DFT results

At the r²SCAN+D4 level, ordered Hf1.5Ti0.5Te (P4mm, tetragonal) shows a ΔEf of -0.57 eV/atom. At the perturbation theory (r²SCAN) level, In2TlKTeSe3 (P21, monoclinic) (temperature: 600, bands: hse06, carriers: electrons, doping: 19) shows an ε∞ (AMSET input) of 7.4. At the HSE06+D3 level, CsIBr2 (P63/mmc, hexagonal) shows an atomic volume of 38.6 A^3/atom. According to r²SCAN+U, VTaTiO6 (I41md, tetragonal) has an energy above the lowest-energy combination of other phases of 6 meV atom⁻¹. According to r²SCAN+U, with HSE06's ε∞, TaFeO4 (P21/c, monoclinic) has a highest Γ-point phonon frequency including LO–TO splitting of 872 1/cm. According to DD-RSH-CAM with spin-orbit coupling, NaCdBS3 (Cc) has an offset of the lowest direct gap above the band gap calculated with DD-RSH-CAM of 0.28 eV. At the PET-OMat corrected by r²SCAN level, aragonite-type PrBO3 (temperature: 1600) shows a max(αa, αb, αc) − min(αa, αb, αc) for 300–1600 K (MD, DFT-corrected potential) of 17.6 ppm/°C. According to r2SCAN, NbPbSr2O6 (P21/c, monoclinic) has a ρ of 6.54 g/cm^3, an energy above the lowest-energy combination of other phases of 75 meV atom⁻¹, an E_coh of 5.61 eV/atom and an electronic DOS g(EF) of 0.21 per eV per atom. At the r²SCAN+U level, WVO4 (Pnc2, orthorhombic) shows a ρ of 7.64 g/cm^3 and an energy above the lowest-energy combination of other phases of 45 meV atom⁻¹. According to r²SCAN+U, CuLiO2 (R-3m, rhombohedral) has a largest atom-resolved magnetic moment of 0.98 Bohr magnetons, a saturation magnetisation μ_0M_s of 0.00 T and a FM stabilisation energy against the most favourable competing order of -11 meV per magnetic atom. According to r2SCAN, SnNiDy (Pnma, orthorhombic) has a ΔEf of -0.71 eV/atom. According to r2SCAN, Ba4NiFeRe2O12 (R-3m) has a ρ of 7.81 g/cm^3, an energy above the lowest-energy combination of other phases of 14 meV atom⁻¹, an E_coh of 5.70 eV/atom and an electronic DOS g(EF) of 0.38 per eV per atom.